formula, space group, system, functional, remark, result
Fe2HF, P-4m2, at 6 gigapascals, PBE, -, density of states within about 0.2 eV of the Fermi level 0.688 states/eV per atom; mean Fermi velocity 2.477 10⁵ m/s; spin polarisation near the Fermi level -78.41 %
CdLi3, Fm-3m, -, LDA, -, density of states within about 0.2 eV of the Fermi level 0.434 states/eV per atom; mean Fermi velocity 7.848 10⁵ m/s; shear modulus (Hill average) 12.89 GPa; Young's modulus (Hill average) 34.09 GPa; elastic constant C11 37.29 GPa; elastic constant C12 29.35 GPa
Au, Fm-3m, +1.5% (001) biaxial strain, PBE, -, "density of states within about 0.2 eV of the Fermi level 0.291 states/eV per atom; mean Fermi velocity 13.32 10⁵ m/s; mean in-plane stress, positive in tension 0.379 GPa"
MoMnO4, Cmmm, +0.5% (010) biaxial strain, LDA, -, "density of states within about 0.2 eV of the Fermi level 0.509 states/eV per atom; spin polarisation near the Fermi level -46.40 %; largest spin moment on one atom 2.147 μB; energy relative to the unstrained cell 0.881 meV/atom; mean in-plane stress, positive in tension 3.359 GPa"
Mo4Cr2NbHf, P4/mmm, in the HfNbW2Mo4 lattice, r2SCAN, "doubtful: the average over energy may be far from the value at the Fermi level itself, and can even change the other way", density of states within about 0.2 eV of the Fermi level 0.732 states/eV per atom
Sr2TiMoO6, I4/m, -, vdW-DF2, -, density of states within about 0.2 eV of the Fermi level 0.405 states/eV per atom; largest spin moment on one atom 0.000 μB
MoReS4, P-6m2, -, r2SCAN+rVV10, -, density of states within about 0.2 eV of the Fermi level 0.396 states/eV per atom; spin polarisation near the Fermi level 65.13 %; largest spin moment on one atom 0.764 μB
RuLa2SbO6, Fm-3m, in the La2RuMnO6 lattice, LDA, -, density of states within about 0.2 eV of the Fermi level 0.230 states/eV per atom